r2SCAN+rVV10 predicts that one adsorbed Ag atom on a (0001)-oriented Ru substrate compressed by 3% along both in-plane directions has a distance to the closest Ru atom at the transition state for the easiest surface hop of 2.66 angstrom, an elevation above the unadsorbed surface's outermost atom at the activated state of the easiest hop of 2.28 angstrom, a Bader charge at the transition state for the most favourable hop of 0.08 e and an adatom spin moment magnitude (Hirshfeld) at the lowest-barrier hopping saddle point of 0.00 μ_B.